DFT results

DFT (r2SCAN) predicts that a (1 1 0)-oriented Ag2BiSbSe4 surface (space group Imma, #74) (8.6-Å-thick slab) has an electron affinity of 4.18 eV.

DFT (r2SCAN) gives a (11-20)-oriented MgAgCl3 surface (space group R-3, #148) (6.5-Å-thick slab) an electron affinity of 3.58 eV.

DFT (r2SCAN) gives a (1 0 0)-oriented CsCu5Se3 surface (space group Pmma, #51) (5.0-Å-thick slab) an electron affinity of 3.44 eV.

PBEsol+D3(BJ) gives a sheet of InSnSe3 (space group P-31m, #162) (1-layer) an electron affinity of 4.65 eV.

r2SCAN+rVV10 gives a (1 1 0)-oriented LaNiBi surface (space group F-43m, #216) (7.0-Å-thick slab) an electron affinity of 3.52 eV.

hybrid DFT (HSE06) predicts that S substituting for Se (site 1 of 2) in a sheet of ReSeTe (1 in 12) (remark: doubtful) has an electron affinity of 3.59 eV.

HLE16 gives a (1 1 0)-oriented HgZnSe2 surface (space group I-42d, #122) (8.3-Å-thick slab) an electron affinity of 5.24 eV.

hybrid DFT (HSE06) predicts that a (1 0 0)-oriented Na2CdSiSe4 surface (space group I-4, #82) (16.7-Å-thick slab) has an electron affinity of 3.35 eV.